Computed values

complex of one oxygen vacancy and 2 hydrogen atoms near the a-Al₂O₃/a-SiO₂ interface, 0.5 Å into the a-SiO₂ from interface 1 | TASK (remark: one site in one model; shallow levels aren't counted; the passivant doesn't stay bonded at the defect; includes a wider rearrangement of the stack) | stable defect charge at EF − EV = 0, with EV that of a-Al₂O₃: 4 e | defect charge state with the Fermi level at the conduction band edge of amorphous Al₂O₃: -2 e